{"compound": "In", "space_group": "I-43m", "system": "Pb substituting for In (site 1 of 4), 1 in 29", "method": "PBE", "substitution energy [eV]": 0.0}
{"compound": "GaAlP₂", "space_group": "R3m", "system": "Ge substituting for Al, 1 in 7", "method": "MACE-MPA-0 (machine-learned potential)", "substitution energy [eV]": 1.7}
{"compound": "TiP-type HfP", "space_group": "P63/mmc", "system": "Se substituting for P (site 2 of 2), 1 in 16", "method": "LDA", "remark": "doubtful: it includes the strain energy of another functional's geometry", "substitution energy [eV]": 0.9}
{"compound": "AgCuIn4", "space_group": "I422", "system": "Ni substituting for Ag, 1 in 4", "method": "SevenNet-0 (machine-learned potential)", "substitution energy [eV]": -0.4}
{"compound": "Mg₃Zn₅O₈", "space_group": "Imm2", "system": "Cd substituting for Mg (site 2 of 3), 1 in 6", "method": "PBE", "substitution energy [eV]": 3.5}
{"compound": "Mg₂TiGeO₆", "space_group": "R3", "system": "Cu substituting for Mg (site 1 of 2), 1 in 8", "method": "PET-OMat-S (machine-learned potential)", "substitution energy [eV]": 5.1}
{"compound": "Si₇Ge", "space_group": "P4̄3m", "system": "Sb substituting for Ge, 1 in 4", "method": "LDA", "substitution energy [eV]": 0.8}
{"compound": "CaLi₂", "space_group": "I4₁/amd", "system": "Ba substituting for Ca, 1 in 8", "method": "PBEsol", "substitution energy [eV]": 0.2}
{"compound": "chalcopyrite AgInS₂", "space_group": "I4̄2d", "system": "Pt substituting for Ag, 1 in 8", "method": "PBEsol", "substitution energy [eV]": 1.4}
{"compound": "CaMnAsBi", "space_group": "I4̄m2", "system": "Ni substituting for Mn, under +3% of biaxial strain in the (001) plane (on the ordered crystal's own axes), 1 in 10", "method": "PBE", "substitution energy [eV]": 0.2}
{"compound": "TaMoS3Se", "space_group": "P3m1", "system": "I substituting for S (site 1 of 3), 1 in 12", "method": "r²SCAN+D3(BJ)", "substitution energy [eV]": 0.5}
{"compound": "B2 CuPd", "space_group": "Pm-3m", "system": "Ag substituting for Cu, 1 in 16", "method": "PBEsol", "substitution energy [eV]": 0.5}
{"compound": "hafnon (HfSiO₄)", "system": "Zr substituting for Hf, 1 in 6", "method": "PET-MAD-S 1.6 (machine-learned potential)", "substitution energy [eV]": 0.2}
{"compound": "GeSi₁₁", "space_group": "P3m1", "system": "Al substituting for Ge, 1 in 4", "method": "MACE-MPA-0 (machine-learned potential)", "substitution energy [eV]": 0.5}
{"compound": "LaYS₃", "space_group": "P3m1", "system": "Ca substituting for Y, 1 in 6", "method": "PET-OMat-S (machine-learned potential)", "substitution energy [eV]": 1.4}
{"compound": "Ni₃Al₂", "space_group": "P4/mmm", "system": "Co substituting for Ni (next to 4 Al and 10 Ni), 1 in 24", "method": "MACE-MPA-0 (machine-learned potential)", "substitution energy [eV]": 0.3}
{"compound": "SnSi4C5", "space_group": "P3m1", "system": "Ga substituting for Sn, 1 in 4", "method": "MACE-MPA-0 (machine-learned potential)", "substitution energy [eV]": -1.3}
{"compound": "NaAgCl₂", "space_group": "P4/mmm", "system": "Se substituting for Cl (next to 4 Ag and 2 Na), 1 in 16", "method": "PBEsol", "substitution energy [eV]": 1.7}
{"compound": "Li₄TiO₄", "space_group": "Cmcm", "system": "Sc substituting for Ti, 1 in 4", "method": "PBE", "substitution energy [eV]": 2.9}
{"compound": "AuCuSn₂", "space_group": "P3m1", "system": "Zn substituting for Cu (site 3 of 3), 1 in 9", "method": "PBEsol", "substitution energy [eV]": 0.1}
{"compound": "HfMoC₂", "space_group": "P3̄m1", "system": "Zr substituting for Hf, 1 in 9", "method": "PBE", "substitution energy [eV]": 0.2}
{"compound": "RuB2", "space_group": "Pmmn", "system": "Fe substituting for Ru, 1 in 8", "method": "revTPSS", "remark": "doubtful: it includes the strain energy of another functional's geometry", "substitution energy [eV]": 0.3}
{"compound": "Pd₂Si", "space_group": "Pnma", "system": "Au substituting for Pd (4-fold site), 1 in 16", "method": "PBEsol", "substitution energy [eV]": 1.3}
{"compound": "Ge2Si", "space_group": "P21/m", "system": "As substituting for Si, 1 in 8", "method": "PBE", "remark": "doubtful", "substitution energy [eV]": 0.3}